| formula | symmetry | method | mean distance from Ni to its 14 nearest neighbours [Å] |
|---|---|---|---|
| Fe3NiSi2 (iron nickel silicide) | Amm2, no. 38 | PBEsol | 2.568 |